Calculated properties

* CuAlSe₀.₅Te₁.₅ (I4̄2d), random solid solution: r2SCAN+rVV10 average volume per atom 25.5 Å³ per atom